| crystal | space group | system | functional | remark | result | observed |
|---|---|---|---|---|---|---|
| Cs2AgVTe4 | Fddd | - | r²SCAN+rVV10 | - | formation energy per atom -0.74 eV per atom | - |
| Na2CeHgF8 | P4/nmm | - | DFT-r2SCAN | - | B0 63 GPa | - |
| LaPt3Ga4 | P4/mmm | - | DFT-r2SCAN | - | volume per atom 18.9 A^3/atom | - |
| Y5Ag2 | C2/c | - | DFT-r2SCAN | - | formation energy per atom -0.15 eV per atom | - |
| KLiDy2Mo4O16 | C2/c | - | DFT-HSE06 | 4f levels left out | calculated smallest valence-to-conduction band separation at the same k-point 4.66 eV | - |
| AlTe | C2/m | - | DFT-r2SCAN | - | electronic contribution to the dielectric constant from r2SCAN 7.08 | - |
| Ba3Al12S20(100) slab | P2_1 | - | DFT-r2SCAN | - | surface energy γ 0.61 J/m^2 | - |
| SiOS | C2 | (001) surface | r²SCAN+rVV10 | - | surface energy γ 0.10 J/m^2 | - |
| ThTi2O6 | P-31m | - | DFT-HSE06 | - | calculated smallest valence-to-conduction band separation at the same k-point 5.00 eV; calculated band gap including spin-orbit coupling 4.83 eV; mass density 6.28 g/cm^3; energy relative to competing phases 17 meV per atom | ThTi2O6 (C2/m): density 6.13 g/cm³ (synthetic, calcined hydroxides, X-ray diffraction) |
| BaAgPO4 | P21/c | - | DFT-r2SCAN | - | volume per atom 15.0 A^3/atom | - |
| LaCeO2 | R-3m | - | DFT-r2SCAN | - | max. atomic moment 0.79 μ_B; Js 0.00 T; magnitude of the spin polarization at the Fermi level 0.00 %; magnetic energy difference ΔE = E_other − EFM (lowest-energy other order) -16 meV per magnetic atom | - |
| Mn3(PO4)2(011) slab | P2_1/c | - | r²SCAN+U | - | valence band maximum below the vacuum level 6.26 eV | - |
| Rb3Y3Se4S2 | Cmcm | - | DFT-r2SCAN | - | formation energy per atom -2.07 eV per atom | - |
| PdS2 | P2_1/c | - | r²SCAN+rVV10 | - | B0 49 GPa | - |
| Zn6Be21GeTe28(14-50) slab | R3 | - | DFT-r2SCAN | - | surface energy γ 0.34 J/m^2 | - |
| Cs2AgVSe4 | Fddd | - | r²SCAN+rVV10 | - | volume per atom 33.1 A^3/atom | - |